DLPNO-CCSD(T)/CBS//B3LYP-D4 plus ωB97M-V/SMD solvation run on Si–O bond cleavage in SiF₃-OSiH₃ (a cluster model of SiO₂) by OH⁻ in aqueous solution, explicit solvation by 3 further H2O, 1 mol dm⁻³ etchant, by an associative mechanism (remark: this method missed its lab check) finished: G(TS4) − G(separated reactants) for Si-O cleavage at 25 °C = -17.1 kJ mol⁻¹, product-complex free energy at 25 °C, referenced to the free reactants = -61.3 kJ mol⁻¹
PBE0-D3(BJ)/SMD//B3LYP-D4 run on attack of HF(aq) that breaks the Si–N bond of Si(NH₂)₂F-NHSiH₃ (a cluster representing silicon nitride), explicit solvation by 4 further H2O, 1 mol dm⁻³ etchant, by an associative mechanism (remark: this method missed its lab check; in ωB97M-V/SMD it lies below a neighboring minimum, so is no barrier from that side) finished: Gibbs free energy change at 25 °C from the separated reactants to transition state 4 (H-transfer step) = -43.1 kJ mol⁻¹
LC-ωPBE-D3(BJ)/SMD//B3LYP-D4 run on F⁻-mediated splitting of Ge(OH)F₂-OGe(OH)₃ (GeO₂ model cluster) at its Ge–O bond under aqueous conditions, explicit solvation by 3 further H2O, 1 mol dm⁻³ etchant, by an associative mechanism (remark: this method missed its lab check) finished: G(TS4) − G(separated reactants) for Ge-O cleavage at 25 °C = -8.9 kJ mol⁻¹, product-complex free energy at 25 °C, referenced to the free reactants = -32.0 kJ mol⁻¹
ωB97M-V/C-PCM//B3LYP-D4 run on the aqueous cleavage of the Si-O bond of SiF3-OSi(OH)2F (a cluster model of SiO2) by H3PO4, 3 further explicit waters, etchant at 1 mol/L, associative path (remark: this method missed its lab check) finished: TS4 free energy referenced to the infinitely separated reactants (Si–O bond rupture and H transfer, 25 °C) = 48.7 kJ mol⁻¹, product-complex free energy at 25 °C, referenced to the free reactants = 32.0 kJ mol⁻¹
ωB97M-V/SMD//B3LYP-D4 run on aqueous cleavage of the Si-O bond of Si(OSi(OH)3)F2-OSi(OH)3 (a cluster model of SiO2) by F⁻, explicit solvation by 3 further H2O, 1 mol dm⁻³ etchant, by an associative mechanism (remark: this method missed its lab check; in ωB97M-V/SMD it lies below a neighboring minimum, so is no barrier from that side) finished: Gibbs free energy change at 25 °C from the separated reactants to transition state 4 (H-transfer step) = 21.2 kJ mol⁻¹, Gibbs energy at 25 °C of the fifth transition state, in which the silicon–oxygen bond breaks, measured from the separate reactants = 17.0 kJ mol⁻¹
ωB97M-V/C-PCM//B3LYP-D4 run on the aqueous cleavage of the Si-N bond of SiF3-NH2 (a cluster model of silicon nitride) by HF2⁻, 3 further explicit waters, etchant at 1 mol/L, associative path (remark: this method missed its lab check) finished: TS4 free energy referenced to the infinitely separated reactants (Si–N bond rupture and H transfer, 25 °C) = -35.4 kJ mol⁻¹, product-complex free energy at 25 °C, referenced to the free reactants = -99.1 kJ mol⁻¹
r2SCAN-D4/SMD//B3LYP-D4 run on the aqueous cleavage of the Si-O bond of SiF3-OGe(OH)3 (a cluster model of SiGe's oxide) by HF with H3O⁺, 3 further explicit waters, etchant at 1 mol/L, its parts already together, associative path (remark: this method missed its lab check) finished: G(TS4) − G(separated reactants) for Si-O cleavage at 25 °C = 27.3 kJ mol⁻¹, product-complex free energy at 25 °C, referenced to the free reactants = 17.0 kJ mol⁻¹
ωB97M-V/SMD//B3LYP-D4 run on H₃PO₄-assisted attack of water on Si(OH)₃-OGa(OH)₂(H₂O) (a cluster representing gallium silicate) that breaks the Si–O bond in aqueous solution, explicit solvation by 3 further H2O, 1 mol dm⁻³ etchant, by an associative mechanism (remark: this method missed its lab check; includes the metal's uptake of water; the metal may hold too few waters; forms with a further bridge, which can be much lower, were left out) finished: G(TS4) − G(separated reactants) for Si-O cleavage at 25 °C = 52.4 kJ mol⁻¹, product-complex free energy at 25 °C, referenced to the free reactants = 0.0 kJ mol⁻¹
r2SCAN-D4/SMD//B3LYP-D4 run on aqueous cleavage of the Si-N bond of Si(SiH3)(NH2)2-NHSiH3 (a cluster model of silicon-rich nitride) by water, in neat water with 3 additional explicit waters, associative route (remark: this method missed its lab check) finished: G(TS4) − G(separated reactants) for Si-N cleavage at 25 °C = 8.5 kJ mol⁻¹, product-complex free energy at 25 °C, referenced to the free reactants = -43.3 kJ mol⁻¹
PBE0-D3(BJ)/SMD//B3LYP-D4 run on H₂SO₄-aided aqueous reaction of water with the SiO₂ model cluster SiF₃-OSi(OH)₃ that breaks the Si–O bond, extra explicit H2O: 3, etchant: 1 mol/L, preassociated, mechanism: associative (remark: this method missed its lab check; the vibrations don't confirm a saddle) finished: G(TS4) − G(separated reactants) for Si-O cleavage at 25 °C = 43.5 kJ mol⁻¹
ωB97M-V/C-PCM//B3LYP-D4 run on the aqueous cleavage of the Ge-O bond of GeF3-OSiH3 (a cluster model of SiGe's oxide) by HF with H3O⁺, 3 further explicit waters, etchant at 1 mol/L, its parts already together, associative path (remark: this method missed its lab check; the vibrations don't confirm a saddle) finished: G(TS4) − G(separated reactants) for Ge-O cleavage at 25 °C = 23.7 kJ mol⁻¹
PBE0-D3(BJ)/SMD//B3LYP-D4 run on H₃PO₄-aided aqueous reaction of water with the SiO₂ model cluster Si(OH)₂F-OSiH₃ that breaks the Si–O bond, explicit solvation by 3 further H2O, 1 mol dm⁻³ etchant, by an associative mechanism (remark: this method missed its lab check) finished: G(TS4) − G(separated reactants) for Si-O cleavage at 25 °C = 51.2 kJ mol⁻¹, product-complex free energy at 25 °C, referenced to the free reactants = 17.7 kJ mol⁻¹